| Crystal | Symmetry | Method | Charge-current spin polarization P$_j$ [%] |
|---|---|---|---|
| AuAg$_4$Ba$_{10}$ | R-3m, rhombohedral | r2SCAN meta-GGA | -1 |
| ordered Sr$_{0.875}$Ca$_{0.125}$ | P-6m2, hexagonal | r2SCAN meta-GGA | 85 |
| IrBa$_6$F | R-3, rhombohedral | r2SCAN meta-GGA | -12 |
| ordered La$_2$Sn$_{0.5}$Si$_{0.5}$ | P2$_1$/m, monoclinic | r2SCAN meta-GGA | -17 |
| Au$_2$Y$_4$O | P2$_1$/m, monoclinic | r2SCAN meta-GGA | 8 |
| ZnNiSr$_6$ | Amm2, orthorhombic | r2SCAN meta-GGA | 3 |